Crystal & Space group & Functional & Result & experiment \\
\hline
AgGaS$_{2}$ & P$\bar{4}$m2, tetragonal & vdW-DF-cx & G$_{Hill}$ 17.12 GPa; Young's modulus (Voigt–Reuss–Hill average) 47.46 GPa; single-crystal elastic constant C11 104.0 GPa; single-crystal elastic constant C12 37.70 GPa; single-crystal elastic constant C13 60.57 GPa & AgGaS2 (I-42d): shear modulus = 19 GPa, Young's modulus = 52 GPa \\
Mn$_{4}$Co$_{3}$Ni & I4/mmm, tetragonal & DFT-PBEsol & enthalpy of formation 0.03 eV/atom & - \\
PbHgSSe & P2/m, monoclinic & DFT-PBEsol & average volume per atom 24.3 A^3/atom & - \\
KLi$_{2}$LaBi$_{2}$ & P$\bar{3}$m1, trigonal & DFT-r2SCAN & effective mass of electrons 0.74 m₀ & - \\